DFT results

## beta-dialuminium titanium pentaoxide, ion: Cu, by: interstitial, directions: 1
r2SCAN (on a learned potential's structures, which DFT didn't relax again where its forces were small, with any size correction from that potential's own relaxations) results
interstitial Cu migration barrier along the lowest-energy path: 1.25 eV

## Th₃NpO₈ (thorium neptunium oxide) (No. 217), ion: Cu, by: interstitial, directions: 1
r2SCAN (on a learned potential's structures, which DFT didn't relax again where its forces were small, with any size correction from that potential's own relaxations) results
interstitial Cu migration barrier along the lowest-energy path: 2.69 eV

## Si₄₁C₃₉ (No. 81), ion: Cu, by: interstitial, directions: 1
r2SCAN (on a learned potential's structures, which DFT didn't relax again where its forces were small, with any size correction from that potential's own relaxations) results
interstitial Cu migration barrier along the lowest-energy path: 1.71 eV

## GaAl₃O₆ (gallium aluminum oxide) (No. 7)
r2SCAN (on a learned potential's structures, which DFT didn't relax again where its forces were small, with any size correction from that potential's own relaxations) results
remark: here with no correction for the supercell's size
interstitial Cu migration barrier along the lowest-energy path: 1.38 eV

## Sc₂Sr₃Te₂O₁₂ (No. 148), ion: Cu, by: interstitial, directions: 1
r2SCAN (on a learned potential's structures, which DFT didn't relax again where its forces were small, with any size correction from that potential's own relaxations) results
interstitial Cu migration barrier along the lowest-energy path: 3.68 eV

## Ca₄Hf₃TiO₁₂ (calcium hafnium titanium oxide) (No. 148), ion: Cu, by: interstitial, directions: 1
r2SCAN (on a learned potential's structures, which DFT didn't relax again where its forces were small, with any size correction from that potential's own relaxations) results
interstitial Cu migration barrier along the lowest-energy path: 1.98 eV

## BeBaGeO₄ (No. 14)
r2SCAN (on a learned potential's structures, which DFT didn't relax again where its forces were small, with any size correction from that potential's own relaxations) results
interstitial Cu migration barrier along the lowest-energy path: 0.47 eV

## CrVO4-type gallium(III) phosphate (No. 63), ion: Cu, by: interstitial, directions: 1
r2SCAN (on a learned potential's structures, which DFT didn't relax again where its forces were small, with any size correction from that potential's own relaxations) results
interstitial Cu migration barrier along the lowest-energy path: 1.37 eV